Calculated properties

r²SCAN+rVV10 run on clean (110)-oriented InP surface, surface In atom (bonded to 3 P, and to O of the adsorbate; 0.5 Å below the adsorbate-free surface's top heavy atom; one of 2 alike) beside the adsorbed product of the step MoO2Cl2 → MoO2Cl* + Cl*, at a coverage of 0.68/nm² (remark: the product may have lower forms) finished: shortest In–P bond = 2.51 Å, d_max(In–P) = 2.54 Å, In–O(ads) bond length = 2.39 Å